Simulation summary

Formula & Space group & Case & Method & Remark & Electron affinity [eV] & experiment \\
\hline
monoclinic Mg₂Cd₃S₂Se₃ & Cm & (010) slab, 8.4 Å film & r²SCAN & - & 3.81 & - \\
monoclinic In₃Ga₂P₄Sb & Cm & (010) slab, 6.2 Å film & r2SCAN+D3(BJ)-ATM & - & 4.59 & - \\
orthorhombic cadmium diarsenide & Pna2₁ & (110) slab, 9.9 Å film & LDA & - & 3.77 & - \\
thortveitite-type cobalt pyroarsenate & - & (110) slab, 9.9 Å film & r2SCAN+rVV10 & doubtful: the cells may differ in a second way, such as a distortion that only some of them made, so their differences needn't come from the stated change & 4.92 & - \\
monoclinic Bi₃AsTe₃ & P2₁/m & (010) slab, 8.6 Å film & BLYP & - & 4.30 & - \\
monoclinic Pb₃SSeTe & C2/m & (100) slab, 13.0 Å film & r2SCAN+rVV10 & - & 3.71 & - \\
monoclinic ScIn₂GaN₄ & Cm & (010) slab, 6.4 Å film & r²SCAN & - & 4.23 & - \\
ZrS2 & R-3m & sheet, 3 layers & MS2 & - & 5.34 & - \\
trigonal ZnHfN₂ & P3m1 & (112̄0) slab, 8.1 Å film & HSE12 & - & 1.70 & - \\
monoclinic gallium monochloride & C2/m & 2D sheet, 3 layers & LDA & - & 4.41 & - \\
romarchite (tin monoxide) & - & 2D sheet, 1 layer & rev-vdW-DF2 & - & 2.57 & SnO (P4/nmm): electron affinity = 3.8 eV (printed film about 4 nm thick, UPS) \\
monoclinic Y₄N₂S₂Se & C2/m & (010) slab, 5.7 Å film & HISS & - & 2.76 & - \\
orthorhombic HgZn₄STe₄ & Imm2 & (100) slab, 8.5 Å film & GGA-PBEsol & - & 3.77 & - \\
monoclinic In₃Al₂P₄As & C2 & (100) slab, 18.2 Å film & r2SCAN+D3(BJ) & - & 3.93 & - \\
tetragonal aluminum monoxycarbide & I4̄2d & (110) slab, 7.8 Å film & LAK & - & 3.53 & - \\
Sc2GeTe4 & P-1 & (001) surface, 12.8 Å film & r²SCAN & - & 4.66 & - \\
Mg₅CdS₆ & - & (010) slab, about 11 Å thick ({110} on the underlying cubic axes), with Se for the outermost S & LDA & - & 4.15 & - \\
In3GaTe2Se2 & - & sheet & vdW-DF-cx & doubtful & 4.58 & - \\
orthorhombic cadmium telluride & Pnma & (110) slab, 7.9 Å film & GGA-PBEsol & - & 3.85 & CdTe (zinc blende, F-43m): electron affinity = 4.28 eV (300 K) \\
monoclinic Cu₂HfS₃ & C2/m & (110) slab, 7.2 Å film & SOGGA & - & 4.19 & - \\
Hf₃ZrS₂Se₆ & - & neutral Hf monovacancy (V_Hf) (site 3 of 3) in a sheet, 36-atom cell & r²SCAN & - & 4.88 & - \\
trigonal Ba₂SrS₃ & P3̄m1 & (101̄0) slab, 11.4 Å film & SCAN & - & 2.13 & - \\
cubic LiBa₂RuO₆ & Fm3̄m & (110) slab, 5.6 Å film & r2SCAN+D3(BJ)-ATM & - & 4.75 & - \\
CaNb2O6 & C2/m & (010) surface, 7.6 Å film & SG4 & - & 2.69 & - \\